First-principles data

r²SCAN predicts that Sr6CaMg5 (Cmmm) has a shortest Sr–Mg distance of 3.58 Å and a shortest Sr–Ca distance of 3.79 Å. r2SCAN+rVV10 gives PbGaBrCl2 (#11) a shortest Ga–Cl distance of 2.71 Å, a shortest Pb–Cl distance of 2.88 Å and a shortest Pb–Br distance of 3.04 Å.